Calculated properties

compound; case; theory; remark; result
B2H6 adsorbed on Si0.5Ge0.5(100)-(2×1), with one Cl on each dimer atom; coverage 0.82 per nm², intact; r2SCAN+rVV10; one random arrangement of the alloy; "shortest nonbonded distance from adsorbate B to surface Cl 3.50 Å; largest change in B-H bond length on adsorption 0.002 Å"
BF3 adsorbed on Si(100)-(2×1), with one Cl on each dimer atom; coverage 0.85 per nm², intact; r2SCAN+rVV10; -; "shortest nonbonded distance from adsorbate B to surface Cl 3.11 Å; largest change in B-F bond length on adsorption 0.002 Å"